Formula & Space group & Functional & Magnetization M [μB/atom] \\
\hline
Mg(IO₃)₂ (magnesium iodate) & P2₁, No. 4 & r²SCAN+rVV10 & 0.00 \\
InAlTeO₆ & P312, No. 149 & r2SCAN & 0.00 \\